Relaxed structures from a DFT study of Ru substituting for Al at the coincidence interface of NiAl(110) with two sheets of graphene

They can include metastable forms and reference structures, such as a clean host or a free molecule. Learned potentials proposed many of the starting structures, and made any amorphous part.

A periodic cell (Al53C80Ni54Ru), relaxed in r2SCAN+rVV10 with the first 58 atoms held:
188
Lattice="8.5725 0 0 0 12.1234 0 -4.1205 0 20.717" pbc="T T T"
C -2.242 1.199 15.523
C -0.816 1.199 15.523
C 2.044 1.199 15.521
C 3.47 1.199 15.521
C -2.959 2.412 15.52
C -0.099 2.412 15.523
C 1.327 2.412 15.523
C 4.187 2.412 15.52
C -2.242 3.624 15.518
C -0.817 3.624 15.521
C 2.045 3.624 15.52
C 3.47 3.624 15.517
C -2.959 4.836 15.518
C -0.098 4.836 15.52
C 1.327 4.836 15.518
C 4.188 4.836 15.517
C -2.242 6.049 15.521
C -0.816 6.049 15.519
C 2.044 6.049 15.517
C 3.47 6.049 15.518
C -2.959 7.262 15.518
C -0.098 7.261 15.52
C 1.327 7.261 15.518
C 4.188 7.262 15.517
C -2.242 8.473 15.518
C -0.817 8.473 15.521
C 2.045 8.473 15.52
C 3.47 8.473 15.517
C -2.959 9.685 15.52
C -0.099 9.686 15.523
C 1.327 9.686 15.523
C 4.187 9.686 15.52
C -2.242 10.898 15.523
C -0.816 10.898 15.523
C 2.044 10.899 15.521
C 3.47 10.899 15.521
C -2.96 12.11 15.522
C -0.098 12.11 15.523
C 1.327 12.11 15.521
C 4.188 12.11 15.52
Al -2.02 2.006 19.077
Al 0.838 2.009 19.075
Al 3.696 2.007 19.075
Al -2.019 6.049 19.073
Al 0.839 6.049 19.079
Al 3.695 6.049 19.073
Al -2.02 10.091 19.077
Al 0.838 10.088 19.075
Al 3.696 10.09 19.075
Ni -3.449 4.03 19.255
Ni -0.593 4.028 19.253
Ni 2.267 4.027 19.254
Ni -3.449 8.068 19.255
Ni -0.593 8.07 19.253
Ni 2.267 8.07 19.254
Ni -3.45 12.11 19.255
Ni -0.588 12.11 19.254
Ni 2.263 12.11 19.255
Al 4.955 8.069 0.449
Al 7.818 8.069 0.45
Al 7.818 12.113 0.45
Ni 0.673 2.007 0.478
Ni 3.527 2.007 0.478
Ni 6.387 2.008 0.476
Al 2.1 4.029 0.452
Al 4.956 4.029 0.452
Al 7.817 4.029 0.453
Ni 0.674 6.051 0.478
Ni 3.526 6.051 0.478
Ni 6.387 6.05 0.476
Al 2.1 8.07 0.451
Ni 0.671 10.091 0.469
Ni 3.53 10.091 0.469
Ni 6.386 10.09 0.47
Al 2.101 12.111 0.451
Al 4.955 12.113 0.451
Al 2.1 2.004 2.492
Al 4.955 2.013 2.485
Al 7.818 2.013 2.485
Ni 0.678 4.03 2.475
Ni 3.523 4.03 2.475
Ni 6.386 4.03 2.471
Al 4.955 6.047 2.485
Al 7.819 6.047 2.485
Al 2.1 6.056 2.492
Ni 0.679 8.069 2.473
Ni 3.522 8.069 2.474
Ni 6.386 8.062 2.452
Al 2.1 10.092 2.481
Al 4.966 10.092 2.47
Al 7.807 10.091 2.47
Ni 0.679 12.115 2.473
Ni 3.522 12.115 2.473
Ni 6.387 12.122 2.453
Al -0.771 -0.001 4.486
Al 4.971 -0.001 4.486
Ni 0.68 2.001 4.511
Ni 3.52 2.001 4.51
Ni 6.386 2.028 4.511
Al -0.745 4.031 4.501
Al 2.1 4.031 4.505
Al 4.946 4.031 4.501
Ni 6.387 6.034 4.51
Ni 0.681 6.062 4.511
Ni 3.52 6.062 4.512
Al -0.771 8.063 4.486
Al 4.972 8.063 4.486
Ni 0.621 10.093 4.462
Ni 3.58 10.093 4.462
Ni 6.387 10.093 4.504
Al 2.1 8.128 4.56
Al 2.101 12.058 4.559
Ni 0.601 0.02 6.511
Ni 3.601 0.02 6.511
Al -0.761 2.022 6.533
Al 2.101 2.011 6.528
Al 4.962 2.022 6.532
Ni 0.676 4.032 6.518
Ni 3.525 4.033 6.518
Ni 6.386 4.032 6.508
Al -0.762 6.042 6.532
Al 4.963 6.042 6.532
Al 2.099 6.054 6.53
Ni 0.597 8.044 6.512
Ni 3.603 8.045 6.511
Ni 6.386 8.071 6.51
Al -0.742 10.094 6.507
Ru 2.1 10.093 6.55
Al 4.943 10.094 6.506
Ni 6.387 12.117 6.51
Ni 0.677 2.007 8.449
Ni 3.525 2.007 8.448
Ni 0.671 6.057 8.45
Ni 3.529 6.058 8.449
Ni 6.386 10.093 8.44
Ni 6.386 2.026 8.453
Ni 6.387 6.04 8.452
Al 2.1 8.116 8.513
Ni 0.563 10.096 8.46
Ni 3.637 10.095 8.459
Al 2.101 12.072 8.517
Al -0.775 0.003 8.647
Al 4.975 0.003 8.647
Al -0.753 4.031 8.631
Al 2.101 4.035 8.63
Al 4.953 4.032 8.631
Al -0.774 8.064 8.65
Al 4.974 8.063 8.651
C -1.546 0.018 12.18
C 1.315 0.019 12.169
C 2.74 0.019 12.168
C 5.601 0.018 12.181
C -0.828 1.231 12.179
C 0.597 1.231 12.173
C 3.459 1.231 12.173
C 4.883 1.231 12.178
C -1.547 2.443 12.179
C 1.316 2.443 12.173
C 2.74 2.443 12.173
C 5.602 2.443 12.179
C -0.828 3.655 12.176
C 0.597 3.655 12.175
C 3.458 3.655 12.176
C 4.883 3.655 12.176
C -1.546 4.869 12.179
C 1.315 4.868 12.173
C 2.74 4.868 12.172
C 5.602 4.869 12.179
C -0.827 6.08 12.179
C 0.596 6.08 12.172
C 3.459 6.08 12.172
C 4.883 6.08 12.179
C -1.546 7.292 12.179
C 1.315 7.292 12.17
C 2.74 7.293 12.17
C 5.602 7.292 12.18
C -0.828 8.505 12.177
C 0.597 8.505 12.171
C 3.458 8.505 12.172
C 4.883 8.505 12.177
C -1.547 9.718 12.181
C 1.316 9.717 12.168
C 2.74 9.717 12.168
C 5.602 9.718 12.182
C -0.828 10.929 12.18
C 0.596 10.929 12.171
C 3.459 10.929 12.171
C 4.883 10.929 12.18

A periodic cell (Al53C80Ni54Ru), relaxed in r2SCAN+rVV10 with the first 58 atoms held:
188
Lattice="8.5725 0 0 0 12.1234 0 -4.1205 0 20.717" pbc="T T T"
C -2.242 1.199 15.523
C -0.816 1.199 15.523
C 2.044 1.199 15.521
C 3.47 1.199 15.521
C -2.959 2.412 15.52
C -0.099 2.412 15.523
C 1.327 2.412 15.523
C 4.187 2.412 15.52
C -2.242 3.624 15.518
C -0.817 3.624 15.521
C 2.045 3.624 15.52
C 3.47 3.624 15.517
C -2.959 4.836 15.518
C -0.098 4.836 15.52
C 1.327 4.836 15.518
C 4.188 4.836 15.517
C -2.242 6.049 15.521
C -0.816 6.049 15.519
C 2.044 6.049 15.517
C 3.47 6.049 15.518
C -2.959 7.262 15.518
C -0.098 7.261 15.52
C 1.327 7.261 15.518
C 4.188 7.262 15.517
C -2.242 8.473 15.518
C -0.817 8.473 15.521
C 2.045 8.473 15.52
C 3.47 8.473 15.517
C -2.959 9.685 15.52
C -0.099 9.686 15.523
C 1.327 9.686 15.523
C 4.187 9.686 15.52
C -2.242 10.898 15.523
C -0.816 10.898 15.523
C 2.044 10.899 15.521
C 3.47 10.899 15.521
C -2.96 12.11 15.522
C -0.098 12.11 15.523
C 1.327 12.11 15.521
C 4.188 12.11 15.52
Al -2.02 2.006 19.077
Al 0.838 2.009 19.075
Al 3.696 2.007 19.075
Al -2.019 6.049 19.073
Al 0.839 6.049 19.079
Al 3.695 6.049 19.073
Al -2.02 10.091 19.077
Al 0.838 10.088 19.075
Al 3.696 10.09 19.075
Ni -3.449 4.03 19.255
Ni -0.593 4.028 19.253
Ni 2.267 4.027 19.254
Ni -3.449 8.068 19.255
Ni -0.593 8.07 19.253
Ni 2.267 8.07 19.254
Ni -3.45 12.11 19.255
Ni -0.588 12.11 19.254
Ni 2.263 12.11 19.255
Al 2.103 8.069 0.45
Al 2.104 12.113 0.45
Ni 0.672 2.007 0.476
Ni 3.532 2.007 0.478
Ni 6.385 2.007 0.478
Al 2.102 4.029 0.453
Al 4.958 4.029 0.452
Al 7.814 4.029 0.453
Ni 0.672 6.05 0.475
Ni 3.53 6.051 0.478
Ni 6.386 6.051 0.478
Al 4.958 8.07 0.451
Al 7.813 8.069 0.45
Ni 0.672 10.091 0.471
Ni 3.53 10.091 0.469
Ni 6.387 10.09 0.469
Al 4.958 12.111 0.453
Al 7.812 12.113 0.45
Al 2.103 2.013 2.485
Al 4.958 2.005 2.492
Al 7.813 2.013 2.485
Ni 0.672 4.03 2.472
Ni 3.535 4.03 2.476
Ni 6.381 4.03 2.476
Al 2.103 6.048 2.484
Al 7.813 6.048 2.485
Al 4.958 6.056 2.491
Ni 0.672 8.063 2.453
Ni 3.537 8.069 2.473
Ni 6.379 8.068 2.473
Al 2.094 10.092 2.471
Al 4.958 10.092 2.482
Al 7.822 10.092 2.471
Ni 0.672 12.121 2.453
Ni 3.537 12.116 2.475
Ni 6.379 12.115 2.474
Al -0.744 -0.001 4.487
Al 2.087 -0.001 4.487
Ni 0.672 2.029 4.511
Ni 3.538 2.001 4.511
Ni 6.378 2.002 4.51
Al -0.769 4.032 4.501
Al 2.112 4.032 4.502
Al 4.958 4.032 4.504
Ni 0.672 6.036 4.511
Ni 3.537 6.062 4.51
Ni 6.378 6.063 4.51
Al -0.744 8.065 4.486
Al 2.087 8.065 4.486
Ni 0.672 10.094 4.506
Ni 3.482 10.093 4.465
Ni 6.434 10.093 4.465
Al 4.958 8.128 4.559
Al 4.958 12.059 4.562
Ni 3.455 0.022 6.513
Ni 6.461 0.023 6.512
Al -0.751 2.024 6.533
Al 2.096 2.024 6.533
Al 4.958 2.012 6.528
Ni 0.672 4.034 6.509
Ni 3.535 4.034 6.518
Ni 6.381 4.034 6.518
Al -0.752 6.044 6.532
Al 2.096 6.044 6.534
Al 4.957 6.056 6.527
Ni 3.457 8.046 6.509
Ni 6.458 8.046 6.51
Ni 0.671 8.074 6.51
Al -0.773 10.096 6.508
Al 2.117 10.095 6.507
Ni 0.673 12.118 6.51
Ru 4.958 10.096 6.557
Ni 3.532 2.008 8.449
Ni 6.383 2.011 8.448
Ni 3.536 6.06 8.449
Ni 6.382 6.061 8.446
Ni 0.673 10.097 8.442
Ni 0.674 2.029 8.455
Ni 0.668 6.041 8.454
Al 4.957 8.121 8.514
Ni 3.414 10.098 8.465
Ni 6.5 10.095 8.464
Al 4.959 12.072 8.514
Al -0.74 0.007 8.647
Al -0.763 4.034 8.631
Al 2.107 4.037 8.627
Al 4.958 4.034 8.635
Al 2.083 8.061 8.645
Al 2.082 0.006 8.654
Al -0.739 8.064 8.65
C -0.843 1.177 12.183
C 0.581 1.177 12.181
C 3.443 1.177 12.178
C 4.867 1.177 12.179
C -1.562 2.388 12.181
C 1.3 2.388 12.181
C 2.724 2.389 12.18
C 5.586 2.388 12.18
C -0.844 3.601 12.18
C 0.581 3.601 12.181
C 3.443 3.601 12.18
C 4.868 3.601 12.178
C -1.562 4.814 12.181
C 1.3 4.813 12.179
C 2.724 4.813 12.177
C 5.586 4.814 12.18
C -0.843 6.026 12.182
C 0.581 6.026 12.178
C 3.443 6.026 12.175
C 4.867 6.026 12.179
C -1.562 7.237 12.18
C 1.3 7.238 12.178
C 2.724 7.238 12.175
C 5.586 7.237 12.178
C -0.844 8.45 12.179
C 0.581 8.451 12.18
C 3.443 8.45 12.176
C 4.867 8.45 12.173
C -1.562 9.663 12.18
C 1.3 9.663 12.18
C 2.724 9.663 12.178
C 5.587 9.663 12.175
C -0.843 10.874 12.184
C 0.581 10.874 12.181
C 3.443 10.874 12.176
C 4.867 10.875 12.175
C -1.562 12.087 12.182
C 1.3 12.087 12.179
C 2.724 12.087 12.176
C 5.586 12.087 12.178

A periodic cell (Al53C80Ni54Ru), relaxed in r2SCAN+rVV10 with the first 58 atoms held:
188
Lattice="8.5725 0 0 0 12.1234 0 -4.1205 0 20.717" pbc="T T T"
C -2.242 1.199 15.523
C -0.816 1.199 15.523
C 2.044 1.199 15.521
C 3.47 1.199 15.521
C -2.959 2.412 15.52
C -0.099 2.412 15.523
C 1.327 2.412 15.523
C 4.187 2.412 15.52
C -2.242 3.624 15.518
C -0.817 3.624 15.521
C 2.045 3.624 15.52
C 3.47 3.624 15.517
C -2.959 4.836 15.518
C -0.098 4.836 15.52
C 1.327 4.836 15.518
C 4.188 4.836 15.517
C -2.242 6.049 15.521
C -0.816 6.049 15.519
C 2.044 6.049 15.517
C 3.47 6.049 15.518
C -2.959 7.262 15.518
C -0.098 7.261 15.52
C 1.327 7.261 15.518
C 4.188 7.262 15.517
C -2.242 8.473 15.518
C -0.817 8.473 15.521
C 2.045 8.473 15.52
C 3.47 8.473 15.517
C -2.959 9.685 15.52
C -0.099 9.686 15.523
C 1.327 9.686 15.523
C 4.187 9.686 15.52
C -2.242 10.898 15.523
C -0.816 10.898 15.523
C 2.044 10.899 15.521
C 3.47 10.899 15.521
C -2.96 12.11 15.522
C -0.098 12.11 15.523
C 1.327 12.11 15.521
C 4.188 12.11 15.52
Al -2.02 2.006 19.077
Al 0.838 2.009 19.075
Al 3.696 2.007 19.075
Al -2.019 6.049 19.073
Al 0.839 6.049 19.079
Al 3.695 6.049 19.073
Al -2.02 10.091 19.077
Al 0.838 10.088 19.075
Al 3.696 10.09 19.075
Ni -3.449 4.03 19.255
Ni -0.593 4.028 19.253
Ni 2.267 4.027 19.254
Ni -3.449 8.068 19.255
Ni -0.593 8.07 19.253
Ni 2.267 8.07 19.254
Ni -3.45 12.11 19.255
Ni -0.588 12.11 19.254
Ni 2.263 12.11 19.255
Ni 0.671 2.005 0.483
Ni 3.527 2.01 0.475
Ni 6.39 2.01 0.475
Al 2.096 4.028 0.453
Al 4.958 4.029 0.451
Al 7.821 4.029 0.453
Ni 3.525 6.048 0.474
Ni 6.391 6.048 0.475
Ni 0.672 6.051 0.482
Al 2.102 8.069 0.452
Al 4.958 8.067 0.452
Al 7.815 8.069 0.452
Ni 0.672 10.09 0.469
Ni 3.532 10.09 0.477
Ni 6.385 10.09 0.477
Al 2.102 12.111 0.452
Al 4.958 12.113 0.454
Al 7.814 12.111 0.452
Al 2.1 2.01 2.494
Al 4.958 2.01 2.483
Al 7.816 2.01 2.494
Ni 0.672 4.029 2.49
Ni 3.521 4.029 2.461
Ni 6.395 4.029 2.461
Al 2.1 6.048 2.494
Al 4.958 6.049 2.482
Al 7.816 6.048 2.494
Ni 0.672 8.068 2.466
Ni 3.53 8.069 2.472
Ni 6.386 8.069 2.472
Al 2.101 10.091 2.478
Al 4.958 10.091 2.487
Al 7.815 10.091 2.478
Ni 0.672 12.114 2.466
Ni 3.53 12.113 2.473
Ni 6.386 12.113 2.473
Ni 0.671 2.007 4.535
Ni 3.539 2.005 4.519
Ni 6.377 2.005 4.519
Al -0.755 4.03 4.523
Al 2.099 4.03 4.523
Al 4.958 4.03 4.475
Ni 0.673 6.053 4.535
Ni 3.539 6.056 4.519
Ni 6.377 6.056 4.518
Al -0.757 8.069 4.496
Al 2.101 8.069 4.496
Al 4.958 8.074 4.503
Ni 0.672 10.092 4.49
Ni 3.522 10.092 4.51
Ni 6.394 10.092 4.511
Al -0.756 12.115 4.497
Al 2.1 12.115 4.496
Al 4.958 12.11 4.504
Al -0.766 2.012 6.545
Al 2.111 2.011 6.545
Ni 3.558 4.03 6.489
Ni 6.359 4.031 6.49
Al -0.766 6.05 6.543
Al 2.111 6.049 6.545
Ni 0.672 8.065 6.505
Ni 3.523 8.079 6.507
Ni 6.394 8.079 6.506
Al -0.747 10.093 6.515
Al 2.092 10.092 6.514
Al 4.958 10.092 6.52
Ni 0.673 12.12 6.505
Ni 3.522 12.106 6.507
Ni 6.394 12.106 6.507
Al 4.958 2.017 6.555
Ni 0.672 4.031 6.579
Al 4.958 6.044 6.553
Ni 0.674 10.093 8.431
Ni 3.511 10.093 8.433
Ni 6.403 10.092 8.432
Ni 0.673 2.045 8.456
Ni 3.554 1.95 8.477
Ni 6.362 1.953 8.475
Ni 0.669 6.016 8.455
Ni 3.558 6.11 8.477
Ni 6.364 6.111 8.473
Al -0.88 4.031 8.638
Al 2.223 4.032 8.632
Ru 4.958 4.03 8.602
Al -0.742 8.081 8.622
Al 2.087 8.077 8.618
Al 4.959 8.115 8.613
Al -0.743 12.106 8.619
Al 2.087 12.107 8.624
Al 4.959 12.071 8.612
C 5.602 2.471 12.148
C 3.458 3.684 12.145
C 4.883 3.684 12.131
C 5.602 4.897 12.14
C -1.546 0.047 12.175
C 1.315 0.047 12.175
C 2.74 0.047 12.172
C 5.601 0.047 12.174
C -0.828 1.26 12.17
C 0.597 1.26 12.168
C 3.459 1.26 12.163
C 4.883 1.26 12.162
C -1.547 2.471 12.157
C 1.316 2.472 12.16
C 2.74 2.472 12.157
C -0.828 3.684 12.153
C 0.597 3.684 12.155
C -1.546 4.897 12.151
C 1.316 4.897 12.155
C 2.74 4.897 12.152
C -0.828 6.109 12.161
C 0.596 6.109 12.159
C 3.459 6.109 12.157
C 4.882 6.109 12.154
C -1.546 7.321 12.166
C 1.315 7.321 12.168
C 2.74 7.321 12.167
C 5.601 7.321 12.165
C -0.828 8.534 12.174
C 0.597 8.534 12.177
C 3.458 8.534 12.176
C 4.883 8.534 12.174
C -1.547 9.746 12.18
C 1.316 9.746 12.182
C 2.74 9.746 12.181
C 5.602 9.746 12.181
C -0.828 10.958 12.182
C 0.597 10.958 12.181
C 3.459 10.958 12.179
C 4.883 10.958 12.181

A periodic cell (Al53C80Ni54Ru, net moment 2.7 μB), relaxed in r2SCAN+rVV10 with the first 58 atoms held:
188
Lattice="8.5725 0 0 0 12.1234 0 -4.1205 0 20.717" pbc="T T T"
C -2.242 1.199 15.523
C -0.816 1.199 15.523
C 2.044 1.199 15.521
C 3.47 1.199 15.521
C -2.959 2.412 15.52
C -0.099 2.412 15.523
C 1.327 2.412 15.523
C 4.187 2.412 15.52
C -2.242 3.624 15.518
C -0.817 3.624 15.521
C 2.045 3.624 15.52
C 3.47 3.624 15.517
C -2.959 4.836 15.518
C -0.098 4.836 15.52
C 1.327 4.836 15.518
C 4.188 4.836 15.517
C -2.242 6.049 15.521
C -0.816 6.049 15.519
C 2.044 6.049 15.517
C 3.47 6.049 15.518
C -2.959 7.262 15.518
C -0.098 7.261 15.52
C 1.327 7.261 15.518
C 4.188 7.262 15.517
C -2.242 8.473 15.518
C -0.817 8.473 15.521
C 2.045 8.473 15.52
C 3.47 8.473 15.517
C -2.959 9.685 15.52
C -0.099 9.686 15.523
C 1.327 9.686 15.523
C 4.187 9.686 15.52
C -2.242 10.898 15.523
C -0.816 10.898 15.523
C 2.044 10.899 15.521
C 3.47 10.899 15.521
C -2.96 12.11 15.522
C -0.098 12.11 15.523
C 1.327 12.11 15.521
C 4.188 12.11 15.52
Al -2.02 2.006 19.077
Al 0.838 2.009 19.075
Al 3.696 2.007 19.075
Al -2.019 6.049 19.073
Al 0.839 6.049 19.079
Al 3.695 6.049 19.073
Al -2.02 10.091 19.077
Al 0.838 10.088 19.075
Al 3.696 10.09 19.075
Ni -3.449 4.03 19.255
Ni -0.593 4.028 19.253
Ni 2.267 4.027 19.254
Ni -3.449 8.068 19.255
Ni -0.593 8.07 19.253
Ni 2.267 8.07 19.254
Ni -3.45 12.11 19.255
Ni -0.588 12.11 19.254
Ni 2.263 12.11 19.255
Ni 0.672 2.007 0.481
Ni 3.528 2.009 0.476
Ni 6.388 2.009 0.476
Al 2.098 4.028 0.455
Al 4.958 4.029 0.453
Al 7.818 4.028 0.455
Ni 0.672 6.05 0.481
Ni 3.527 6.048 0.476
Ni 6.389 6.048 0.476
Al 2.101 8.069 0.451
Al 4.958 8.068 0.451
Al 7.815 8.069 0.452
Ni 0.672 10.09 0.471
Ni 3.531 10.09 0.474
Ni 6.386 10.09 0.473
Al 2.102 12.111 0.451
Al 4.958 12.112 0.453
Al 7.814 12.111 0.451
Al 2.103 2.01 2.493
Al 4.958 2.009 2.487
Al 7.814 2.01 2.493
Ni 0.672 4.029 2.487
Ni 3.525 4.029 2.47
Ni 6.391 4.029 2.469
Al 2.103 6.048 2.493
Al 4.958 6.048 2.486
Al 7.814 6.048 2.493
Ni 0.672 8.066 2.464
Ni 3.531 8.071 2.468
Ni 6.386 8.071 2.469
Al 2.1 10.091 2.479
Al 4.958 10.09 2.484
Al 7.817 10.09 2.479
Ni 0.672 12.115 2.464
Ni 3.53 12.11 2.469
Ni 6.386 12.11 2.469
Ni 0.672 2.008 4.523
Ni 3.539 2.007 4.523
Ni 6.378 2.007 4.524
Al -0.761 4.029 4.524
Al 2.105 4.029 4.524
Al 4.959 4.029 4.495
Ni 0.673 6.051 4.523
Ni 3.538 6.051 4.523
Ni 6.378 6.051 4.522
Al -0.756 8.068 4.494
Al 2.101 8.068 4.494
Al 4.958 8.073 4.501
Ni 0.672 10.091 4.499
Ni 3.524 10.091 4.507
Ni 6.393 10.091 4.508
Al -0.756 12.113 4.494
Al 2.1 12.114 4.494
Al 4.958 12.109 4.501
Al -0.757 2.009 6.533
Al 2.102 2.009 6.532
Ni 3.554 4.03 6.531
Ni 6.364 4.029 6.531
Al -0.757 6.051 6.531
Al 2.102 6.05 6.534
Ni 0.672 8.069 6.506
Ni 3.522 8.075 6.504
Ni 6.395 8.075 6.504
Al -0.752 10.091 6.519
Al 2.097 10.091 6.518
Al 4.958 10.091 6.52
Ni 0.673 12.114 6.506
Ni 3.522 12.108 6.504
Ni 6.395 12.107 6.504
Al 4.958 2.005 6.554
Ni 0.672 4.03 6.559
Al 4.959 6.054 6.553
Ni 0.674 10.092 8.433
Ni 3.522 10.092 8.434
Ni 6.394 10.091 8.433
Ni 0.673 2.021 8.451
Ni 3.519 1.972 8.464
Ni 6.398 1.973 8.464
Ni 0.669 6.038 8.451
Ni 3.523 6.088 8.465
Ni 6.399 6.088 8.461
Al 2.157 4.032 8.648
Al -0.748 8.084 8.624
Al 2.093 8.08 8.62
Al 4.959 8.097 8.614
Al -0.749 12.1 8.621
Al 2.093 12.101 8.626
Al 4.959 12.087 8.613
Al -0.813 4.029 8.653
Ru 4.959 4.029 8.65
C 4.867 3.629 12.135
C 5.586 4.843 12.142
C -0.843 1.205 12.174
C 0.581 1.205 12.174
C 3.443 1.205 12.169
C 4.867 1.205 12.167
C -1.562 2.417 12.161
C 1.3 2.417 12.167
C 2.724 2.417 12.163
C 5.587 2.416 12.151
C -0.844 3.629 12.158
C 0.581 3.629 12.162
C 3.442 3.629 12.15
C -1.562 4.842 12.155
C 1.3 4.842 12.162
C 2.724 4.842 12.158
C -0.843 6.054 12.167
C 0.58 6.054 12.166
C 3.443 6.054 12.162
C 4.867 6.054 12.158
C -1.562 7.266 12.171
C 1.299 7.267 12.175
C 2.724 7.266 12.173
C 5.586 7.266 12.17
C -0.844 8.479 12.18
C 0.581 8.479 12.182
C 3.442 8.479 12.181
C 4.867 8.479 12.179
C -1.563 9.692 12.185
C 1.3 9.691 12.187
C 2.724 9.691 12.186
C 5.586 9.692 12.186
C -0.843 10.903 12.187
C 0.581 10.903 12.185
C 3.443 10.903 12.184
C 4.867 10.903 12.185
C -1.562 12.116 12.18
C 1.299 12.116 12.18
C 2.724 12.116 12.177
C 5.586 12.116 12.179

A slab (Al53C80Ni54Ru), relaxed in r2SCAN+rVV10 with the first 58 atoms held:
188
Lattice="8.5725 0 0 0 12.1234 0 0 0 30.2" pbc="T T F"
C 2.044 1.199 9.864
C 3.47 1.199 9.864
C 6.331 1.199 9.865
C 7.757 1.199 9.866
C 1.327 2.412 9.865
C 4.187 2.412 9.863
C 5.614 2.412 9.862
C 8.474 2.412 9.865
C 2.045 3.624 9.863
C 3.47 3.624 9.86
C 6.331 3.624 9.861
C 7.756 3.624 9.864
C 1.327 4.836 9.861
C 4.188 4.836 9.86
C 5.614 4.836 9.861
C 8.475 4.836 9.862
C 2.044 6.049 9.86
C 3.47 6.049 9.861
C 6.331 6.049 9.863
C 7.757 6.049 9.862
C 1.327 7.261 9.861
C 4.188 7.262 9.86
C 5.614 7.262 9.861
C 8.475 7.261 9.862
C 2.045 8.473 9.863
C 3.47 8.473 9.86
C 6.331 8.473 9.861
C 7.756 8.473 9.864
C 1.327 9.686 9.865
C 4.187 9.686 9.863
C 5.614 9.685 9.862
C 8.474 9.686 9.865
C 2.044 10.899 9.864
C 3.47 10.899 9.864
C 6.331 10.898 9.865
C 7.757 10.898 9.866
C 1.327 12.11 9.864
C 4.188 12.11 9.863
C 5.613 12.11 9.865
C 8.475 12.11 9.866
Al 0.838 2.009 13.417
Al 3.696 2.007 13.418
Al 6.553 2.006 13.42
Al 0.839 6.049 13.422
Al 3.695 6.049 13.416
Al 6.554 6.049 13.416
Al 0.838 10.088 13.417
Al 3.696 10.09 13.418
Al 6.553 10.091 13.42
Ni 2.267 4.027 13.597
Ni 5.124 4.03 13.598
Ni 7.98 4.028 13.596
Ni 2.267 8.07 13.597
Ni 5.124 8.068 13.598
Ni 7.98 8.07 13.596
Ni 2.263 12.11 13.598
Ni 5.123 12.11 13.597
Ni 7.985 12.11 13.596
C 0.612 1.183 6.495
C 3.474 1.183 6.495
C 4.899 1.183 6.495
C 7.76 1.183 6.495
C 1.331 2.396 6.499
C 2.755 2.395 6.499
C 5.617 2.396 6.499
C 7.042 2.395 6.499
C 0.612 3.608 6.506
C 3.474 3.608 6.505
C 4.898 3.608 6.505
C 7.76 3.608 6.506
C 1.331 4.82 6.511
C 2.755 4.82 6.511
C 5.617 4.82 6.511
C 7.042 4.82 6.511
C 0.612 6.032 6.513
C 3.474 6.032 6.513
C 4.898 6.032 6.513
C 7.76 6.032 6.514
C 1.331 7.245 6.512
C 2.755 7.245 6.512
C 5.617 7.245 6.512
C 7.042 7.245 6.512
C 0.612 8.457 6.508
C 3.474 8.457 6.508
C 4.898 8.457 6.507
C 7.76 8.457 6.508
C 1.331 9.669 6.501
C 2.755 9.669 6.501
C 5.617 9.669 6.502
C 7.042 9.669 6.502
C 0.612 10.882 6.496
C 3.474 10.882 6.496
C 4.899 10.882 6.496
C 7.76 10.882 6.496
C 1.331 12.094 6.493
C 2.755 12.094 6.493
C 5.617 12.094 6.493
C 7.042 12.094 6.493
Ni 2.266 2.009 15.536
Ni 5.125 2.008 15.538
Ni 7.98 2.009 15.538
Al 0.834 4.026 15.51
Al 3.698 4.026 15.511
Al 6.553 4.027 15.512
Ni 2.267 6.049 15.53
Ni 5.124 6.049 15.528
Ni 7.98 6.049 15.529
Al 0.834 8.071 15.51
Al 3.698 8.072 15.511
Al 6.553 8.071 15.512
Ni 2.266 10.088 15.536
Ni 5.125 10.089 15.538
Ni 7.98 10.089 15.538
Al 0.837 12.111 15.515
Al 3.695 12.11 15.514
Al 6.553 12.111 15.513
Al 0.835 2.005 17.545
Al 3.697 2.004 17.545
Ni 2.267 4.02 17.511
Ni 5.132 4.025 17.533
Ni 7.973 4.026 17.532
Al 0.844 6.049 17.529
Al 3.688 6.049 17.53
Al 6.552 6.049 17.541
Ni 2.265 8.078 17.512
Ni 5.132 8.072 17.532
Ni 7.973 8.072 17.533
Al 0.835 10.094 17.545
Al 3.697 10.093 17.545
Ni 2.266 12.111 17.532
Ni 5.129 12.111 17.534
Ni 7.976 12.11 17.535
Al 6.553 2.012 17.551
Al 6.552 10.086 17.551
Al 0.851 4.019 19.544
Al 3.681 4.02 19.544
Ni 5.078 6.05 19.522
Ni 8.027 6.048 19.522
Al 0.851 8.078 19.545
Al 3.681 8.079 19.544
Ni 2.267 1.99 19.57
Ni 5.132 2.019 19.57
Ni 7.972 2.018 19.569
Al 6.553 4.082 19.619
Ni 2.266 6.049 19.559
Al 6.552 8.016 19.62
Ni 2.266 10.108 19.57
Ni 5.133 10.081 19.569
Ni 7.972 10.079 19.57
Al 0.826 12.111 19.56
Al 3.707 12.111 19.56
Al 6.552 12.111 19.562
Al 0.842 1.997 21.588
Al 3.691 1.998 21.59
Al 6.553 2.012 21.585
Ni 2.267 4.025 21.571
Ni 5.049 4.003 21.573
Ni 8.057 4.002 21.572
Al 0.827 6.049 21.56
Al 3.705 6.05 21.56
Ru 6.553 6.05 21.612
Ni 2.265 8.074 21.571
Ni 5.048 8.097 21.572
Ni 8.056 8.097 21.573
Al 0.842 10.101 21.59
Al 3.69 10.102 21.589
Al 6.551 10.087 21.585
Ni 2.266 12.111 21.571
Ni 5.131 12.112 21.579
Ni 7.974 12.111 21.579
Ni 2.265 1.995 23.508
Ni 5.129 2.013 23.503
Ni 7.979 2.013 23.503
Ni 2.266 6.05 23.497
Ni 5.005 6.049 23.51
Ni 8.1 6.052 23.51
Ni 2.267 10.105 23.508
Ni 5.126 10.087 23.503
Ni 7.976 10.086 23.503
Al 6.553 4.077 23.574
Al 6.552 8.023 23.575
Al 0.854 4.017 23.718
Al 3.678 4.016 23.719
Al 0.855 8.084 23.719
Al 3.678 8.083 23.718
Al 0.832 12.111 23.698
Al 3.7 12.112 23.698
Al 6.552 12.112 23.702
